Within DFT (LDA), LaMn2Sn2 in I4/mmm (remark: not the ground state; doubtful: it includes the strain energy of another functional's geometry) is found to have a formation energy of -0.05 eV per atom. Zr2Ti2Fe2As3 in Ima2 was studied in DFT-HSE06 (remark: doubtful: it includes the strain energy of another functional's geometry), where its formation energy equals -0.51 eV per atom. Within DFT-PBEsol, TiNbMo2O6 in R3 (remark: doubtful) is found to have a formation energy of -2.20 eV per atom. quaternary Heusler MnRhCoSn in F-43m was studied in SOGGA11, where its formation energy equals -0.33 eV per atom.